rev-vdW-DF2 run on Co(Me-amd) adsorbed on Co/Si-terminated CoSi2(110), Me-amd: N,N'-dimethylacetamidinate finished: shortest Co-Si distance (adsorbate Co, surface Si) = 2.36 Å, shortest bond from adsorbate Co to surface Co = 2.66 Å, shortest N-Si distance (adsorbate N, surface Si) = 1.83 Å, d(Co–N) in the adsorbate = 1.97 Å, longest intra-adsorbate C-N bond length = 1.46 Å, internal C-C bond length of the adsorbate = 1.51 Å
harmonic transition-state theory on RPBE//rev-vdW-DF2 run on surface reaction AlCl(ads) → Al(ads) + Cl(ads) on Mo(321) finished: log10(kf/s⁻¹) at 200 °C = 11.6, log10(kf/s⁻¹) at 300 °C = 11.8, log10(kf/s⁻¹) at 400 °C = 11.9, base-10 logarithm of the per-site reverse rate constant in s⁻¹ at 300 °C and unit coverages = 7.3, log10 of the reaction probability per gas-surface collision at 300 °C = 0.0
transition-state theory on rev-vdW-DF2 with r²SCAN+rVV10's prefactor run on a single F adatom on bare TiN(100) (remark: the same calculation in r2SCAN+rVV10 missed its lab check on barriers) finished: hop frequency per pathway in the easiest direction at 25 °C = 0.023 s⁻¹, hop frequency per pathway in the easiest direction at 100 °C = 17 s⁻¹, hop frequency per pathway in the easiest direction at 250 °C = 30000 s⁻¹, hop frequency per pathway in the easiest direction at 400 °C = 1.9e+06 s⁻¹
harmonic transition-state theory on optB88-vdW//rev-vdW-DF2 run on the reaction AlClI2* → AlClI* + I* on Al-terminated θ-CuAl2(001) (remark: the same calculation in rev-vdW-DF2 missed its lab check on barriers) finished: log10(kf/s⁻¹) at 200 °C = 10.7, log10(kf/s⁻¹) at 300 °C = 11.1, log10(kf/s⁻¹) at 400 °C = 11.4, base-10 logarithm of the per-site reverse rate constant in s⁻¹ at 300 °C and unit coverages = 11.2, log10 of the reaction probability per gas-surface collision at 300 °C = 0.0
r²SCAN+rVV10 run on SiCl4 adsorbed on chlorinated α-Al2O3(0001), with 5.1 terminal Cl and 5.1 bridging OH per nm², coverage 0.73 per nm², intact finished: E_def,surf = 0.00 eV, E_def(adsorbate) = 0.00 eV, interaction term of the adsorption energy, with adsorbate and surface in their deformed geometries = -0.23 eV, nonlocal vdW term of the adsorption energy = -0.19 eV, change in zero-point energy upon adsorption = 0.01 eV, highest harmonic vibrational frequency of the adsorbate = 615 cm-1
ωB97M-V//ωB97X-D3(BJ) run on gas-phase dissociation AlH2(tBu)⁻ → AlH2 + tBu⁻ (remark: not checked against measurements) finished: energy of dissociation at 0 K = 3.37 eV
rev-vdW-DF2 run on surface reaction CH₃OH* + O* ⟶ CH₃O* + OH* on the Ru(101̄1) slab finished: O–H distance in the transition state, breaking bond = 1.21 Å, length of the forming H-O bond in the transition state = 1.23 Å, ν_imag of the transition state (magnitude, slab frozen) = 916 cm-1, net Bader charge of the adsorbate at the transition state = -0.91 e, zero-point vibrational energy correction to the forward reaction barrier = -0.13 eV
HSE06 (relaxed in HSE06) run on self-trapped hole center in the peroxide configuration (q = +2) in amorphous In-Ga-Zn oxide (2:1:2 cation ratio), located within a few Å of an O atom contributing to the VBM, whose bonds were originally 1.98 Å to Zn and 2.13 and 2.14 Å to In (remark: a learned potential made the glass; not checked against measurements, and a related check on crystals missed; one site in one model; includes a lasting rearrangement of the glass) finished: effective correlation energy U_eff = -0.81 eV
PBEsol run on Si atom adsorbed on the Hf/Si-terminated (001) surface of C49 HfSi₂, unreconstructed surface (remark: the same calculation in r2SCAN missed its lab check on pure metals' adatoms; a lower path may exist; this ideal face wouldn't be stable in equilibrium) finished: migration energy perpendicular to [100] = 1.73 eV, migration energy perpendicular to [100] referenced to the lowest metastable state on the path = 1.38 eV
HISS run on V_O + S near the interface of a-HfO₂ on a-In₂O₃, depth in a-In₂O₃ = 0.6 Å, relative to interface 1 (remark: one site in one model; one charge is only metastable; the glass itself may hold the carrier; the passivant doesn't stay bonded at the defect; includes a wider rearrangement of the stack; the same calculation in HSE06 missed its lab check) finished: trap energy ET − EV for the +4/+3 transition, with respect to the a-In₂O₃ valence band = 3.50 eV
HSE06-D3//r²SCAN+rVV10 run on SiBr₄ on the bare p(2×2)-reconstructed Si(100) surface with buckled dimers, adsorbed without dissociation, 0.85/nm² (remark: the same calculation in r2SCAN+rVV10 missed its lab check; at best metastable, as a reacted form is lower in r2SCAN+rVV10) finished: E_slab+ads − E_slab − E_ads,free = -0.80 eV
PBEsol run on Mg-doped, O-deficient tetragonal HfO₂ (P42/nmc) with Mg on 3.12% of cation sites and compensating vacancies on 1.56% of O sites, zero pressure, one Hf₃₁MgO₆₃ SQS (remark: not checked against measurements) finished: shortest edge length of the pseudo-cubic unit cell = 5.051 Å, intermediate pseudocubic lattice constant = 5.054 Å, longest edge of the pseudocubic cell = 5.157 Å